First-principles data

1. Mo(110) (clean surface), reaction C2H5S* → C2H4 + SH* at a full inhibitor layer of ethanethiol (bound by EtSH → C2H5S* + ½ H2; 5.9 per nm²), surface cell area 1.54 nm²: r²SCAN+rVV10 d(H–S) of the new bond in the product 1.39 Å